DFT results

HCl-modified Si(100) (0.8 HCl nm⁻² added to the bare p(2×2) buckled-dimer surface), recoil ejection of SiCl from the surface, kick along the outward normal to the group SiCl as a whole, which has 3 Si-Si bonds to the surface and whose Si lies 1.94 Å below the highest atom, 1.18 nm² cell at 0 K, one trajectory after a recoil of 9.184 eV | r2SCAN molecular dynamics | height gain of the SiCl after 126.62 fs: 3.51 Å | height gain of the SiCl after 170.62 fs: 4.00 Å | height gain of the SiCl after 234.42 fs: 4.50 Å